First-principles data

When aluminum-site gallium (next to 8 Al, 1 Nb and 3 Ti) in TiNbAl6 [C2/m, no. 12] (1-in-18 replacement) is calculated with PBEsol, the density of electronic states g(E) within roughly 0.4 eV on either side of the Fermi level is 0.319 states/eV per atom. When PdTeSe [P3m1, no. 156] is calculated with PBE, the density of electronic states g(E) within roughly 0.4 eV on either side of the Fermi level is 0.410 states/eV per atom.